With PBEsol ΔSCF on r²SCAN+rVV10 geometries, we obtain for a surface Y atom (bonded to 3 O and 3 F; 1.0 Å below the surface's top heavy atom; one of 2 alike) of fluorinated bixbyite Y2O3(111), with 9.3 F per nm² (remark: its lab check passed, but had no case like this; one of several forms of this termination; less sure for a transition metal in a compound) an Y 3d5/2 CLS relative to the substrate component of 1.56 eV.